Ir2FeY2 [Immm] / DFT-r2SCAN / formation energy -0.71 eV per atom
Ga2Cu2Ni3 [C2/m] / DFT-r2SCAN / formation energy -0.20 eV per atom
PuRbCsO3 [C2/c] / DFT-r2SCAN / formation energy -2.38 eV per atom
RbNiRuCl6 [P312] / r²SCAN+U+rVV10 / formation energy -1.16 eV per atom
CeRb2Br4Cl2 [C2/m] / r²SCAN+rVV10 / formation energy -2.07 eV per atom
GaIn4Ba2Ge3 [P-4m2] / DFT-r2SCAN / formation energy -0.41 eV per atom
Ba5Sb3F [I4/mcm] / r²SCAN+rVV10 / formation energy -1.81 eV per atom
BeTlF3 [Pnma] / DFT-r2SCAN / formation energy -2.91 eV per atom
SnNb [Cmcm] / DFT-r2SCAN / formation energy -0.10 eV per atom
In4AuIrSr2 [Amm2] / DFT-r2SCAN / formation energy -0.58 eV per atom
ScSr2SbO6 [I4/m] / DFT-r2SCAN / formation energy -2.96 eV per atom
La2Pt8Sn [Amm2] / DFT-r2SCAN / formation energy -0.87 eV per atom